First-principles data

According to DFT-r2SCAN, Li4HfRuO6 in No. 5 has a 5d orbital population per Hf atom (occupied states) of 1.8, a centre of gravity of the occupied Hf 5d states with respect to the top of the valence band of -5.19 eV, a 4d orbital population per Ru atom (occupied states) of 5.9, a centre of gravity of the occupied Ru 4d states with respect to the top of the valence band of -4.10 eV, a 2p orbital population per O atom (occupied states) of 5.1 and a centre of gravity of the occupied O 2p states with respect to the top of the valence band of -4.16 eV. At the DFT-r2SCAN level, Rb3HgF6 in No. 14 shows an energy separation to the next valence band of the same spin of 0.00 eV. At the DFT-r2SCAN level, ZrPt6Zn5 in No. 65 shows a PDOS(EF) of zirconium 4d orbitals per eV per atom of Zr of 0.45, a PDOS(EF) of platinum 5d orbitals per eV per atom of Pt of 0.12 and a PDOS(EF) of zinc 3d orbitals per eV per atom of Zn of 0.006. At the DFT-r2SCAN level, Ti4NiAu in No. 123 shows a calculated energy gap of 0.00 eV. At the DFT-r2SCAN level, LaNi4Ir in Cmmm shows a heat of formation of -0.32 eV atom⁻¹. According to DFT-r2SCAN, Ti4Ru3Cu in No. 47 has an EFG tensor eigenvalue Vzz for Cu of -0.27 ×10²¹ V/m², a Cu quadrupolar asymmetry parameter ηQ of 0.03, a Cu quadrupolar coupling constant CQ (absolute value) of 1.42 MHz and a highest ν_NQR(Cu) of 0.711 MHz. According to DFT-r2SCAN, Sc4RhIr2 in R-3m has a shear modulus of 48.7 GPa, an E of 130 GPa, a Poisson coefficient of 0.34, a mass density of 8.52 g/cc, an incompressibility K of 132 GPa and an A^U of 0.63. At the DFT-r2SCAN level, VNi2Cu in No. 123 shows a Ni quadrupolar coupling constant CQ (absolute value) of 3.91 MHz, a highest ν_NQR(Ni) of 1.95 MHz, an EFG tensor eigenvalue Vzz for Cu of 1.04 ×10²¹ V/m², a Cu quadrupolar asymmetry parameter ηQ of 0.00, a Cu quadrupolar coupling constant CQ (absolute value) of 5.54 MHz and a highest ν_NQR(Cu) of 2.77 MHz. At the DFT-r2SCAN level, Nb2RhPd in No. 123 shows a g(EF) of 0.85 per eV per atom. According to DFT-r2SCAN, RuPd7 in No. 225 has a bulk elastic modulus of 185 GPa. According to DFT-r2SCAN, Y3Co2Ge4 in C2/m has a shear modulus of 60.1 GPa, an E of 150 GPa, a Poisson coefficient of 0.24, a mass density of 6.62 g/cc, an incompressibility K of 97.2 GPa and an A^U of 0.49. At the r2SCAN+rVV10 level, CsNaPuBr6 in P-31c shows a basal-plane hole effective mass of 3.8 mₑ. At the r2SCAN+U+rVV10 level, Fr2WBr6 in No. 225 shows a calculated smallest direct gap of 1.62 eV and a bandgap calculated with spin–orbit coupling (SOC) of 1.55 eV. At the DFT-r2SCAN level, RbPtPb in No. 12 shows a spectral position of the reflectivity minimum of 560 nm and a reflectance at the dip minimum of 42 %. According to DFT-HSE06, Ta3TeBr7 in No. 8 has a calculated smallest direct gap of 1.46 eV, a bandgap calculated with spin–orbit coupling (SOC) of 1.45 eV and a calculated smallest direct gap including spin–orbit coupling (SOC) of 1.45 eV. At the r2SCAN+U level, CuCrW2O8 in No. 15 shows a shear modulus of 69.6 GPa, an E of 184 GPa, a Poisson coefficient of 0.32, a mass density of 7.85 g/cc, an incompressibility K of 168 GPa and an A^U of 0.19. According to r2SCAN+rVV10, C16H20CoO10 in No. 2 has an effective density of states for holes at T = 300 K of 6.3e+20 cm⁻³, an energy separation to the next valence band of the same spin of 0.01 eV and an energy spacing ΔE between the α- and β-spin valence-band tops of 0.40 eV. At the DFT-r2SCAN level, PdCu12Au3 in No. 123 shows an intraband plasma frequency of 6.37 eV, an rms electron group velocity at EF of 9.47 ×10⁵ m/s, an interconnect figure of merit ρλ of 12.2 ×10⁻¹⁶ Ω m², a smallest intraband plasma frequency of 6.15 eV, a maximum plasma frequency of 6.47 eV and a ρ0λ along the best axis of 11.7 ×10⁻¹⁶ Ω m². According to DFT-r2SCAN, trigonal V6C5 has a mean Bader effective charge QB of V of 1.43 e and a mean Bader effective charge QB of C of -1.72 e. According to r2SCAN+U, Na2Ba3Cr4F20 in P21/c has an effective mass of electrons of 24.00 mₑ. According to DFT-HSE06, YbSeO4 in No. 63 has a calculated energy gap of 0.77 eV. According to DFT-r2SCAN, RuAsPo in No. 14 has an average QTAIM atomic volume of Ru of 17.2 Å³, an average QTAIM atomic volume of As of 19.5 Å³ and an average QTAIM atomic volume of Po of 26.9 Å³. According to DFT-r2SCAN, Y2RhPt3Ge4 in P-4m2 has a 4d orbital population per Y atom (occupied states) of 2.0, an yttrium 4d band centre (filled states only, Fermi level at zero) of -2.83 eV, a 4d orbital population per Rh atom (occupied states) of 8.4, a rhodium 4d band centre (filled states only, Fermi level at zero) of -3.00 eV, a 5d orbital population per Pt atom (occupied states) of 8.9 and a platinum 5d band centre (filled states only, Fermi level at zero) of -4.30 eV. According to DFT-r2SCAN, PtCu4Ga in No. 164 has a CIELAB lightness of 82, an a* value of 4, a b* (CIELAB color) of 11 and a C* (CIELAB color) of 12. At the DFT-r2SCAN level, TaNbMnFe in F-43m shows a magnitude of ms(Mn) with SOC of 0.20 μ_B and a magnitude of ms(Fe) with SOC of 1.65 μ_B. At the r2SCAN+rVV10 level, Fr2Hg3Po2 in No. 12 shows an EFG tensor eigenvalue Vzz for Fr of 12.8 ×10²¹ V/m², a Fr quadrupolar asymmetry parameter ηQ of 0.30, an EFG tensor eigenvalue Vzz for Po of 67.2 ×10²¹ V/m² and a Po quadrupolar asymmetry parameter ηQ of 0.86. At the DFT-r2SCAN level, HfTiRu2H6 in No. 38 shows an average volume per atom of 8.2 Å³/atom. According to r2SCAN+rVV10 shifted to the HSE06 gap, C8H12BrNO3 in No. 1 has a refractive index for 589 nm light polarised at an angle of 37° to the b-axis of 1.59, a 589 nm refractive index along an indicatrix axis inclined at 46° to a of 1.68 and a refractive index (589 nm, 23° from c) of 1.78. According to DFT-r2SCAN, LiCuP4O12 in Cc has a mean Bader effective charge QB of Li of 0.93 e, a mean Bader effective charge QB of Cu of 1.47 e, a mean Bader effective charge QB of P of 3.87 e and a mean Bader effective charge QB of O of -1.49 e. According to DFT-r2SCAN, Ti2PtGa3 in No. 194 has a largest magnetic moment from the spin density integrated over an atomic sphere of 0.97 μ_B and an energy of the lowest competing magnetic order relative to the lowest altermagnetic order of -22 meV per magnetic atom. At the DFT-r2SCAN level, Mg6ZnIn3 in No. 11 shows a PDOS(EF) of zinc 3d orbitals per eV per atom of Zn of 0.006, a PDOS(EF) of indium 5s orbitals per eV per atom of In of 0.11 and a PDOS(EF) of indium 5p orbitals per eV per atom of In of 0.47. According to DFT-r2SCAN, LuGa3 in Pm-3m has a free-carrier plasma energy without interband screening of 7.45 eV, a ħω of the lowest plasmon of 14.63 eV, a −ε1/ε2 at 633 nm of 0.36, a solar absorptance αs (opaque) of 28 %, a T_vis of a 10 nm film of 11 % and an average interband contribution to Im(ε) in the 800–2500 nm range of 33.